Simulation summary

optB88-vdW predicts that Se substituting for Br (site 2 of 4) in HfZrBr8 (P2) (1 in 32) has a net spin magnetisation per cell of 1 μB and a highest spin moment of any atom of 0.780 μB.

PBE+D3(BJ) gives a sheet of Sb4SSeTe4 (Pm) (2 layers) an energy of cleavage of 0.49 J m-2.

DFT-PBE predicts that a neutral Se vacancy in a sheet of GaSe (36-atom cell) has a geometric thickness (center to center of the outermost atoms) of 5.083 angstrom, an average outward movement of the atoms coordinating the defect site of -0.263 angstrom and a largest displacement magnitude among host-lattice atoms of 0.316 angstrom.

PET-MAD-S 1.6 (machine-learned potential) gives Nb2WMo2 (C2/m) a polycrystalline shear modulus in the Voigt-Reuss-Hill approximation of 72.93 GPa and a VRH Young's modulus of 190.4 GPa.

DFT-PBE gives a neutral Cu interstitial (Cuᵢ) in Nb₃Cl₈ (P3̄m1) (Cl-rich limit, 44-atom supercell) (remark: doubtful: it includes the strain energy of another functional's geometry) an E_f of 1.69 eV.

DFT-r2SCAN gives Li (Im3̄m) a density of states within about 0.4 eV of the Fermi energy of 0.442 states/eV per atom.

DFT-PBEsol predicts that the (10-10) surface of In6PN5 (P31m) (10.9 Å film) has a CBM depth below vacuum of 4.62 eV.

DFT (LDA) predicts that β-RuP₄(001) surface (P1̄) (t_film = 18.5 Å) has an average nearest-neighbour interatomic distance of 2.202 angstrom, a film thickness t from the outermost nuclear positions of 17.61 angstrom and a shortest interatomic contact of 2.152 angstrom.